Computed values

crystal	symmetry	case	method	remark	result
Mo monomer on W(110) with a quarter of the first-layer atoms replaced by Zn	-	-	GGA-PBEsol	not checked against measurements; the added element's arrangement is assumed	surface migration energy by the hopping mechanism, easiest direction 1.636 eV
baddeleyite-type hafnium dioxide	-	point defect In_{Hf}, net spin moment: 2 μB for charge +1, 1 μB for charge 0	HISS	the same atoms are lower as another defect; the host also self-traps holes; from an extrapolated curve; such barriers missed their lab check, and real ones can be far lower	classical hole capture barrier at charge 0 from the configuration coordinate diagram 0.04 eV; hole capture barrier from Marcus theory (initial charge state 0) 0.04 eV
bare MgO(100)	-	N atom (bonded to 2 C and Si, and to Mg of the surface) of intact adsorbed SiMe3(NMe2), coverage 0.71 per nm²	r²SCAN+rVV10	-	N–C bond length 1.47 angstrom; N–Si bond length 1.78 angstrom; N(adsorbate)-Mg(surface) bond distance 2.46 angstrom; height relative to the topmost heavy atom of the surface before adsorption 2.6 angstrom
cubic titanium mononitride (TiN)	Fm-3m, #225	unsupported (100) film with a thickness of 0.64 nm, made, thickness: 3 atomic layers, adsorbate: O (ordered, top side only), coverage: 5.6 atoms/nm²	RPBE on rescaled r²SCAN geometries	partly reconstructed from the ideal cut	N(EF) per atom of the conductor 0.380 states/(eV atom)
α-aluminium oxide	R-3c, #167	Ga_{Al}-H_{i}, charge +1, C1 symmetry, local vibrational mode: the highest of 3, mainly a stretch of O-H	r²SCAN	-	mode kinetic energy fraction on the defect H 0.94; fraction of the mode's kinetic energy on one O atom 0.99 Å from the defect H atom 0.06; vibration angle of the defect's H atom with respect to the c-axis 40 °
a-SiO2 with a surface OH coverage of 4.1 per nm²	-	reaction O-H* + RuCp2 → O-Ru(C5H5)* + CpH (RuCp2 = bis(cyclopentadienyl)ruthenium) at a full inhibitor layer of trimethoxy(propyl)silane (bound by Si(nPr)(OMe)3 + H* → SiC5H13O2* + CH4O; 2.8 per nm²), supercell area 1.45 nm², p_gas = 10 Pa	transition-state theory on rev-vdW-DF2//r²SCAN+rVV10	not checked against measurements; from a constrained structure, not a true saddle; one patch of a glass that a learned potential made; the final products' energy is unknown; the slab has a lower form; with estimated vibrations	log10 of net reaction events per site per second at 150 °C, disregarding competing reactions -63.3; log10 of net reaction events per site per second at 250 °C, disregarding competing reactions -51.4; log10 of net reaction events per site per second at 350 °C, disregarding competing reactions -43.2
wurtzite-type AlN with zinc substituted on 8.33% and zirconium on 8.33% of the cation sites	-	cell and ions relaxed to zero stress, single Al40Zn4Zr4N48 SQS cell	LDA	not checked against measurements	lattice parameter a 3.147 angstrom; c-axis lattice constant 4.974 angstrom
ruthenium substituted for silicon at the (110) twin boundary in MnP-structured NiSi	-	lowest-energy site, one solute atom per 0.68 nm²	r²SCAN	-	distance from the Ru solute to the nearest Si atom 2.30 angstrom; distance from the Ru solute to the nearest Ni atom 2.52 angstrom; QTAIM charge of the Ru solute -0.53 e; Voronoi volume of the Ru solute 12.5 Å³
gaseous IrF(CO)	-	name: carbonylfluoroiridium	B2GP-PLYP-D3(BJ)//ωB97X-D3(BJ)	the singlet is spin-contaminated, so the true gap is probably about twice this	singlet energy relative to the triplet (without ZPE) 0.25 eV
BOC(CH3)(CHC(CH3)(O)) on the (10-11) surface of ruthenium	-	-	RPBE//rev-vdW-DF2	the same calculation in rev-vdW-DF2 missed its lab check	ΔE_form (ref. BH3(g), H2O(g), CH4(g), H2(g)) 3.85 eV
reaction of IrCl3 with Si2H6 to form Ir(SiH3)Cl2 and SiH3Cl in the gas phase	-	-	ωB97M-V//ωB97X-D3(BJ)	-	Eckart κ(T) for the highest transition state at T = 100 °C 1; Eckart κ(T) for the highest transition state at T = 200 °C 1; Eckart κ(T) for the highest transition state at T = 300 °C 1; Eckart κ(T) for the highest transition state at T = 400 °C 1
a-InGaZnO (In:Ga:Zn = 10:1:1)	-	O atom (bonded to 3 In; 3.26 Å from the defect) at interstitial H (charge +1; as a hydroxyl; nearest metals Ga at 2.4 Å, In at 2.6 Å, In at 2.9 Å, In at 3.1 Å and In at 3.3 Å)	r²SCAN	not checked against measurements; a learned potential made the glass; includes a lasting rearrangement of the glass; without the cell's charged background, about 0.2 eV higher per unit of positive charge; with the core hole its sign may differ	initial-state oxygen 1s core-electron binding energy minus its mean value in the film without defects -0.14 eV; defect-induced initial-state shift in the O 1s binding energy of the same atom 0.43 eV